Crystal & Case & Functional & Remark & BE(Si 2p3/2) relative to E$_{vac}$ of the surface prior to adsorption (single-line experimental calibration) [eV] & Si 2p3/2 chemical shift referenced to the substrate's own Si 2p3/2 line [eV] & Initial-state part of BE(Si 2p3/2) − BE(substrate Si 2p3/2) [eV] & Screening component of the substrate-referenced silicon 2p3/2 binding-energy shift [eV] \\
\hline
bare Si0.5Ge0.5(100), with buckled dimers (p(2×2)) & Si atom (bonded to 3 C and N) of intact adsorbed SiMe3(NMe2), coverage 0.82 per nm² & r²SCAN ΔSCF on r²SCAN+rVV10 geometries & its lab check passed, but had no case like this; one random arrangement of the alloy & 106.60 & 2.39 & 0.75 & 1.64 \\
bare (10$\bar{1}$0) face of beta-Si$_{3}$N$_{4}$ & surface Si atom (bonded to 3 N, and to Cl of the adsorbate; 0.4 Å above the adsorbate-free surface's top heavy atom) beside reacted SiMe3Cl (split into C3H9Si (on N) and Cl (on Si)), coverage 0.76 per nm² & r²SCAN ΔSCF on r²SCAN+rVV10 geometries & its lab check passed, but had no case like this; other products may be lower & 108.04 & 0.65 & 0.55 & 0.10 \\